DFT results

When Cu<sub>2</sub>InPd<sub>2</sub>Sn (I4mm) (+0.8% (110) biaxial strain) is calculated with DFT (PBEsol), the density of states N(E) averaged over approximately E<sub>F</sub> ± 0.2 eV is 0.380 states/eV per atom, the strain energy per atom is 1.442 meV atom⁻¹ and the average of the two in-plane principal stresses (tension taken as positive) is 1.701 GPa. When W2TiSi2C5 (P3m1) is calculated with WC, the density of states N(E) averaged over approximately E<sub>F</sub> ± 0.2 eV is 0.495 states/eV per atom. When GaSnYZn (Pmmm) is calculated with vdW-DF3-opt2, the density of states N(E) averaged over approximately E<sub>F</sub> ± 0.2 eV is 0.447 states/eV per atom. We ran DFT (PBEsol) on Al<sub>6</sub>Ga<sub>2</sub>Ru (P-62m) and found that its density of states N(E) averaged over approximately E<sub>F</sub> ± 0.2 eV is 0.273 states/eV per atom, its Voigt–Reuss–Hill shear modulus is 49.25 GPa, its E<sub>VRH</sub> is 126.5 GPa, its C11 is 188.2 GPa, its C12 is 73.42 GPa and its C13 is 60.90 GPa.